Computed values

With r2SCAN+D3(BJ)-ATM, we obtain for the magnesium tin zinc oxide Mg4SnZnO6 (#12) an enthalpy of formation of -2.3 eV atom⁻¹.